Computed values

Calculations on P₂Se (space group P2₁/m, #11) (-1.5% biaxial strain parallel to (001)) with DFT-LDA yield a lowest Γ-point phonon frequency excluding acoustic modes (imaginary reported as negative) of 80.22 cm^-1.